crystal; case; functional; remark; result
BH2 on Br-precovered Mo(110) (6.2 Br/nm²); lateral cell area: 1.12 nm²; r2SCAN+rVV10//rev-vdW-DF2; the same calculation in rev-vdW-DF2 missed its lab check on clean surfaces; "formation energy relative to BH3(g) and H2(g) -2.09 eV; ΔΔE_ads vs. clean surface (positive = weaker binding) 0.57 eV"
CH3NC(CH3)O adsorbed on the Ru (10-11) facet; -; rev-vdW-DF2; this method missed its lab check; ΔE_form (ref. CH4(g), NH3(g), H2O(g), H2(g)) 1.45 eV
Cl on O's site in amorphous In-Ga oxide (In:Ga = 1:5); at an O site originally bonded to Ga at 1.84 Å, Ga at 1.84 Å, Ga at 1.92 Å, Fermi level at the conduction band minimum, against ½Cl2 and ½O2; HSE; "a learned potential made the glass; not checked against measurements; one site in one model; includes a lasting rearrangement of the glass"; "charged-state formation energy (q = +1) 2.92 eV; charged-state formation energy (q = -1) 2.80 eV"
interstitial Cl in amorphous InGaZnO4; at a site where it rests at charge -1 as a chloride ion, with Cl bonded to Zn at 2.48 Å, Zn at 2.55 Å, Zn at 2.57 Å, Fermi level at the conduction band minimum, against ½Cl2; HSE06 (relaxed in HSE06); "a learned potential made the glass; not checked against measurements; one site in one model"; charged-state formation energy (q = -1) -0.40 eV
CH2OH/CoSi2(111) (Si-terminated); -; rev-vdW-DF2; this method missed its lab check; formation energy (gas-phase references: CH4, H2O, H2) 1.14 eV
AlHBr/Al3Ti(110) (Al-terminated); -; r2SCAN+rVV10//rev-vdW-DF2; the same calculation in rev-vdW-DF2 missed its lab check; formation energy from bulk Al and gaseous HBr -2.06 eV
SiHOC(CH3)(CHC(CH3)(O)) adsorbed on the Rh(211) surface; -; rev-vdW-DF2; "this method missed its lab check; a bond is so stretched that an adsorbate may be little more than its pieces; some starts fell apart, so it may be short-lived"; ΔE_form (ref. CH4(g), H2O(g), SiH4(g), H2(g)) 1.37 eV
SiH3SiH2/TaSi2(10-12) (Si-terminated); -; RPBE//rev-vdW-DF2; the same calculation in rev-vdW-DF2 missed its lab check; formation energy relative to SiH4(g) and H2(g) -0.46 eV
CH2NCH2 adsorbed on the Ir (111) facet; -; r2SCAN+rVV10//rev-vdW-DF2; the same calculation in rev-vdW-DF2 missed its lab check; formation energy (gas-phase references: CH4, NH3, H2) 1.94 eV
MoO(OH) on the Mo/Si-terminated (110) surface of tetragonal MoSi2; -; optB88-vdW//rev-vdW-DF2; the same calculation in rev-vdW-DF2 missed its lab check; ΔEf (vs. Mo(s), H2O(g), H2(g)) -1.56 eV
adsorbed NH on β-phase Mo2N(001) with a mixed Mo–N termination; -; optB88-vdW//rev-vdW-DF2; the same calculation in rev-vdW-DF2 missed its lab check; formation energy relative to NH3(g) and H2(g) -0.90 eV
Cl_i in a-Ga-Zn-O (Ga:Zn = 1:5); average over sites, Fermi energy at the conduction band bottom, with respect to ½Cl2; HISS; "a learned potential made the glass; not checked against measurements"; charged-state formation energy (q = -1) -1.91 eV
SiBr2CH3(ads) on the mixed Si–Ti termination of C54-TiSi2(131) (unit cell edges a < b < c); -; rev-vdW-DF2; "this method missed its lab check; some starts fell apart, so it may be short-lived"; ΔE_form (ref. CH4(g), SiH4(g), HBr(g), H2(g)) -3.68 eV
O vacancy in the vicinity of the a-InGaZnO4/a-SiO2 interface (model no. 2); 4.2 Å into the amorphous InGaZnO4 from interface 1, site bonded to 3 Ga, EF at the VBM of amorphous InGaZnO4, vs. O2 molecules; HISS; "one site in one model; not checked against measurements"; "ΔHf (q = +1) 2.09 eV; ΔHf (q = 0) 4.96 eV"
substitutional N at the O site in a-InGaZnO with In:Ga:Zn = 4:2:3; O position with first-shell Ga at 1.89, 1.92 Å and In at 2.29, 2.30 Å in the undefected host, EF at the CB minimum, (1/2)N2 and (1/2)O2 as energy references; DD-PBE0; "a learned potential made the glass; not checked against measurements, and a related check on crystals missed; one site in one model"; "charged-state formation energy (q = +1) 5.40 eV; charged-state formation energy (q = -1) 3.21 eV"
a-In2O3 with interstitial Cl; site where it relaxes to chloride at q = -1, with Cl–In bonds of 2.46 and 2.83 Å, Fermi level at the CBM, referenced to ½Cl2; DD-PBE0; "a learned potential made the glass; not checked against measurements; one site in one model; includes a lasting rearrangement of the glass"; charged-state formation energy (q = -1) -1.32 eV